Simulation summary

Crystal & Symmetry & System & Functional & Remark & Result \\
\hline
ZrO₂ (polar orthorhombic Pca2₁) doped with Ba on 3.12% of the cation sublattice and charge-balanced by vacancies on 1.56% of O sites & - & biaxially strained (-2%) (111) film, one Zr₃₁BaO₆₃ special quasi-random supercell, monodomain state, direction 1 the long axis and direction 3 the polar axis, with P measured from fluorite & r²SCAN+rVV10 & not checked against measurements & effective piezoelectric coefficient d33,f of a clamped film along the film normal -4.30 pm/V \\
Si2ON2 & Cmc21 & Co on Si's site, with the pure elements as reservoirs & r²SCAN with HSE06 band edges & not checked against measurements & E_form (EF at midgap) 4.95 eV; ground-state defect charge for EF − EV = Eg/2 -1 e \\
the aqueous cleavage of the Si-N bond of Si(OH)3-N(SiH3)2 (a cluster model of silicon nitride) by H3PO4 with H3O⁺ & - & 3 further explicit waters, etchant at 1 mol/L, its parts already together, associative path & ωB97M-V/SMD//B3LYP-D4 & this method missed its lab check; ωB97M-V's Si-N barriers are far below those from measured etch rates & Gibbs free energy barrier at 25 °C (largest rise from the reactants or any preceding minimum) 49.9 kJ/mol; log10 k (Eyring, per bond, k in s⁻¹, 25 °C, 1 M preassociated etchant) 4.1 \\
amorphous ternary oxide containing gallium and zinc in a mole ratio of 1 to 5 & - & Zn atom (bonded to 4 O and 1 H; to 4 O without the defect; 2.16 Å from the defect) at interstitial H (charge -1; as H on metal; nearest metals Zn at 1.7 Å, Zn at 2.0 Å, Zn at 2.2 Å, Zn at 3.0 Å and Ga at 3.2 Å) & r2SCAN meta-GGA & not checked against measurements; a learned potential made the glass; usually not the lowest form at this charge; without the cell's charged background, about 0.2 eV higher per unit of positive charge; with the core hole its sign may differ & initial-state Zn 1s core-level binding energy shift relative to the Zn average in the defect-free film -0.23 eV; initial-state chemical shift of the Zn 1s XPS binding energy from the same atom's defect-free value -0.23 eV \\
hexagonal La₂O₃ & P3̄m1 & V_O-V_O associate, charge +1, spin 1/2, on the O site with 6 La at a mean 2.73 Å and the O site with 4 La at a mean 2.39 Å, about Cs symmetry, nucleus: La with 6 O at 2.35 to 2.71 Å, with the most spin & r²SCAN on HSE06 geometries & - & ∫(ρ↑ − ρ↓) dV over the atom's Voronoi cell 0.166 electrons \\
an isolated pair of neutral B and In atoms & - & lowest electronic state found & scalar-relativistic r²SCAN & - & energy separation of the two lowest-lying electronic configurations found at an internuclear distance of 1.8 Å 0.97 eV; energy separation of the two lowest-lying electronic configurations found at an internuclear distance of 2 Å 0.62 eV \\
rutile TiO2 with 1 In for Ti and 1 V for Ti in 8 formula units & - & lowest arrangement found, stress-free, space group P1, the ideal rutile cell's axes a ≤ b & PBEsol on r²SCAN+rVV10 geometries & not checked against measurements & average indium Born charge along a 3.40 e; mean Born effective charge Z*bb of In 3.65 e; ⟨Z*cc⟩ of In 4.45 e; average oxygen Born charge along a -2.69 e; mean Born effective charge Z*bb of O -2.66 e; ⟨Z*cc⟩ of O -3.32 e \\
wurtzite Al₀.₇₅Sc₀.₂₅N with 4.17% Hf on the cation sublattice and 4.17% C on the anion sublattice & - & σ = 0, single SQS configuration, Al₃₄Sc₁₂Hf₂C₂N₄₆ & DFT (PBEsol) & not checked against measurements & a-axis lattice constant 3.263 angstrom; c-axis lattice parameter 4.963 angstrom \\
bare Al(111) surface & - & Hf atom (in C6H18HfN3; bonded to 3 N, and to 3 Al of the surface) of the adsorbed product of the step Hf(NMe2)4 → Hf(NMe2)3* + NMe2*, adsorbed at a surface density of 0.91 × 10¹⁴ per cm² & PBEsol ΔSCF on r²SCAN+rVV10 geometries & not checked against measurements; the product may have lower forms; less sure for a transition metal in a compound & core-level Hf 4f7/2 binding-energy shift (relative to Hf bonded to 4 N in gaseous Hf(NMe2)4, after adding the adsorbate-free surface's work function) -0.67 eV \\
amorphous Ga-Zn oxide (Ga:Zn = 5:1) & - & O atom (bonded to 2 Ga and 1 Zn; 2.77 Å from the defect) at an O vacancy holding one H (charge +1; as H on metal; the missing O was bonded to 2 Ga and 2 Zn; nearest metals Ga at 1.9 Å, Zn at 2.0 Å, Zn at 2.3 Å, Ga at 2.4 Å and Ga at 3.2 Å) & LAK on r²SCAN geometries & such values missed their lab check; a learned potential made the glass & electric quadrupole coupling constant C_Q of the O-17 nucleus 5.50 MHz \\
an isolated pair of neutral P and Nb atoms & - & lowest electronic state found, head-on collision, by centre-of-mass energy & scalar-relativistic LDA & not checked against measurements & distance of closest approach at 1 eV 1.631 angstrom; distance of closest approach at 3 eV 1.581 angstrom; distance of closest approach at 10 eV 1.459 angstrom; distance of closest approach at 30 eV 1.265 angstrom; distance of closest approach at 100 eV 1.014 angstrom; distance of closest approach at 300 eV 0.768 angstrom \\
the reaction TiI4* + Al* → TiI3* + AlI* on Al-terminated γ-TiAl(110) & - & - & harmonic transition-state theory on optB88-vdW//rev-vdW-DF2 & the same calculation in rev-vdW-DF2 missed its lab check on barriers; an adsorbed state has a lower form, perhaps behind a barrier; DFT didn't follow the whole path & lg(kf/s⁻¹) at 200 °C, site-normalised, unit coverages 10.7; lg(kf/s⁻¹) at 300 °C, site-normalised, unit coverages 11.0; lg(kf/s⁻¹) at 400 °C, site-normalised, unit coverages 11.1 \\
amorphous In-Ga-Zn-O (In:Ga:Zn = 3:1:1) & - & O atom (bonded to 1 In, 1 Ga and 1 Zn; 3.30 Å from the defect) at interstitial H (charge +1; as a hydroxyl; nearest metals Ga at 2.4 Å, Zn at 2.7 Å, Zn at 2.8 Å, Zn at 2.9 Å and Ga at 3.0 Å) & r2SCAN meta-GGA & such values missed their lab check; a learned potential made the glass & electric quadrupole coupling constant C_Q of the O-17 nucleus 5.58 MHz; asymmetry parameter η of the electric field gradient tensor 0.44 \\
the reaction CH3CH2CH2C* → CH3CH2CHC* + H* on Si-terminated CoSi2(111) & - & - & harmonic transition-state theory on optB88-vdW//rev-vdW-DF2 & the same calculation in rev-vdW-DF2 missed its lab check on barriers & log10 of the forward rate constant in s⁻¹ at 200 °C 6.1; log10 of the forward rate constant in s⁻¹ at 300 °C 7.4; log10 of the forward rate constant in s⁻¹ at 400 °C 8.3; log10 of the reverse reaction rate per site in s⁻¹ at unit coverages and 300 °C 5.3 \\
gas-phase reaction Se(OMe)2 + H2O → Se(OH)(OMe) + MeOH & - & - & CCSD(T)//PBE0-D3(BJ) & not checked against measurements; the barrier from the reactants' complex may be much higher & ΔH^‡ at 298 K for one step, referenced to isolated reactants 121.3 kJ/mol \\
bare Ru(0001) surface & - & N atom (bonded to 2 C and Ti, and to Ru of the surface; one of 3 alike) of intact adsorbed Ti(NMe2)4, adsorbed at a surface density of 0.99 × 10¹⁴ per cm² & RPBE ΔSCF on r²SCAN+rVV10 geometries & not checked against measurements & N 1s core-level shift (CLS) from N bonded to 2 C and one Ti in an isolated TDMAT molecule, referred to the vacuum level by adding the adsorbate-free slab's work function 0.75 eV \\
cubic CaF₂ & - & Wᵢ defect & r²SCAN with HSE06 band edges & a lower state may be missing; spin-orbit coupling matters here, and is left out; less sure for a partly filled d or f shell; an unsure finite-size correction; the host's gap may be too narrow & transition level ε(3+/4+) measured from the VBM 3.28 eV; transition level ε(3+/4+) measured down from the CBM 6.16 eV; transition level ε(2+/3+) measured from the VBM 4.45 eV; transition level ε(2+/3+) measured down from the CBM 4.99 eV; transition level ε(+/2+) measured from the VBM 7.07 eV; transition level ε(+/2+) measured down from the CBM 2.37 eV \\
HfRuGe & P6̄2m & relaxed using the r2SCAN functional & HSE06 + Boltzmann transport with a constant mean free path & the same calculation in r2SCAN missed its lab check; a component's sign depends on the scattering that is assumed; so anisotropic that a polycrystal's value can lie far from the mean & low-field ordinary Hall constant at 295 K for a field applied along the a direction (positive if hole-like) -2.96 ×10⁻¹⁰ m³/C; initial slope dρ_H/dB of the ordinary Hall resistivity at 295 K for B ∥ c (negative if electron-like) -19.1 ×10⁻¹⁰ m³/C; ordinary Hall coefficient R0 in the weak-field limit at 295 K, averaged over directions (negative for electron-like carriers) -8.36 ×10⁻¹⁰ m³/C \\
gaseous SiMe(NH2) & - & name: amido(methyl)silicon & binary-encounter-Bethe (BEB) theory on Hartree-Fock orbitals with an ωB97M-V threshold & not checked against measurements & electron-impact TICS at 10 eV 0.487 Å²; electron-impact TICS at 12 eV 1.07 Å²; electron-impact TICS at 15 eV 2.14 Å²; electron-impact TICS at 20 eV 4.17 Å²; electron-impact TICS at 30 eV 6.93 Å²; electron-impact TICS at 50 eV 8.92 Å² \\
amorphous In-Ga-Zn-O (In:Ga:Zn = 1:1:2) & - & Zn atom (bonded to 4 O; 3.90 Å from the defect) at an O vacancy holding one H (charge -1; as H on metal; the missing O was bonded to 1 In, 1 Ga and 2 Zn; nearest metals In at 1.7 Å, In at 2.1 Å, Zn at 2.2 Å, Ga at 2.7 Å and Zn at 3.2 Å) & r2SCAN meta-GGA & not checked against measurements; a learned potential made the glass; metals trap two of the electrons, and in HSE06 such forms are almost never as stable as charge +1; includes a lasting rearrangement of the glass; without the cell's charged background, about 0.2 eV higher per unit of positive charge; with the core hole its sign may differ & initial-state Zn 1s core-level binding energy shift relative to the Zn average in the defect-free film 0.09 eV; initial-state chemical shift of the Zn 1s XPS binding energy from the same atom's defect-free value -0.01 eV \\
pristine TiN(100) & - & C atom (in C4H12NSi; bonded to 3 H and Si; one of 2 alike) of the adsorbed product of the step SiMe2(NMe2)2 → SiMe2(NMe2)* + NMe2*, adsorbed at a surface density of 0.86 × 10¹⁴ per cm² & r²SCAN+rVV10 & the product may have lower forms & min. C-H bond distance 1.09 angstrom; maximum C–H bond length 1.10 angstrom; bonded C–Si distance 1.90 angstrom; height above the topmost non-hydrogen atom of the adsorbate-free surface 4.0 angstrom \\
monoclinic ZrO₂ & - & H diffusing interstitially, path: the lowest for long-range travel within one plane, charge +1 & HSE06 hybrid DFT & a rival form or path lies close; not checked against measurements & pressure derivative of the migration barrier, dE_m/dP 1.2 Å³; biaxial strain sensitivity of the activation energy for migration, (001) plane, tension positive 0 meV/%; strain sensitivity of the diffusion (migration) barrier, ∂Em/∂ε, uniaxial stress along [100], tension positive 2 meV/% \\
N on O's site in amorphous Ga-Zn oxide (Ga:Zn = 1:1) & - & at an O site originally bonded to Ga at 1.83 Å, Ga at 1.88 Å, Zn at 1.99 Å & HSE06 (relaxed in HSE06) & a learned potential made the glass; not checked against measurements, and a related check on crystals missed; one site in one model & effective Hubbard correlation energy U of the defect 0.22 eV \\
OH-terminated amorphous HfO₂ (6.7 OH nm⁻²) & - & O atom (bonded to Mo; accepting an H bond from O) of intact adsorbed MoO2Cl2, adsorbed at a surface density of 0.84 × 10¹⁴ per cm² & HSE06 ΔSCF on r²SCAN+rVV10 geometries & its lab check passed, but had no case like this; one small patch, and a learned potential made the glass; less sure, as electrons probably drifted into a level that the hole pulls down & BE(O 1s) relative to E_vac of the surface prior to adsorption (single-line experimental calibration) 535.80 eV; oxygen 1s core-electron binding energy shift (ΔCEBE) from the same level in the substrate 1.45 eV \\